First-principles data

Formula	Symmetry	Theory	Product of resistivity and electron mean free path along the least favourable axis [×10⁻¹⁶ Ω m²]
MgMnRh4Ga2	P4/mmm	r2SCAN	16.8